Calculated properties

NaLi₂TaSSe₃ [Cm] by DFT (r2SCAN) -> maximum zone-centre phonon frequency ω_max of the modelled cell 442.8 cm-1, E_mix (ref. Li₃TaSSe₃ and Na₃TaSSe₃, both R3m) -3.231 meV atom⁻¹